Computed values

DFT (r2SCAN) run on La₂Sr₂Ge₂O₉ (P2₁/c) finished: crystallographic density Dx = 4.98 g/cm³, ΔE vs. competing phases = 10 meV atom⁻¹, energy of cohesion = 5.93 eV per atom
DFT (r2SCAN) run on Ru4ZnSi3 (Im-3m) finished: crystallographic density Dx = 9.19 g/cm³, ΔE vs. competing phases = 38 meV atom⁻¹, energy of cohesion = 5.60 eV per atom, electronic DOS g(EF) = 0.45 per eV per atom
DFT (r2SCAN) run on GaPdO₂ (R3̄m) finished: crystallographic density Dx = 7.66 g/cm³, ΔE vs. competing phases = 21 meV atom⁻¹, energy of cohesion = 4.58 eV per atom, electronic DOS g(EF) = 0.11 per eV per atom
DFT (r2SCAN) run on AgNa₂PS₄ (I4̄) finished: crystallographic density Dx = 2.93 g/cm³, ΔE vs. competing phases = 15 meV atom⁻¹, energy of cohesion = 3.31 eV per atom
DFT (r2SCAN) run on ZnFe₃ (Fm3̄m) finished: crystallographic density Dx = 7.97 g/cm³, ΔE vs. competing phases = 56 meV atom⁻¹, energy of cohesion = 3.82 eV per atom, electronic DOS g(EF) = 0.37 per eV per atom
DFT (r2SCAN) run on PtPHSe (Pc) finished: crystallographic density Dx = 6.95 g/cm³, ΔE vs. competing phases = 50 meV atom⁻¹, energy of cohesion = 3.90 eV per atom
r²SCAN+rVV10 run on GaSi₃Se (P3̄m1) finished: crystallographic density Dx = 3.53 g/cm³, ΔE vs. competing phases = 3 meV atom⁻¹, energy of cohesion = 4.30 eV per atom
r²SCAN+rVV10 run on VCu₂CsTe₄ (C2) finished: crystallographic density Dx = 5.60 g/cm³, ΔE vs. competing phases = -4 meV atom⁻¹, energy of cohesion = 3.54 eV per atom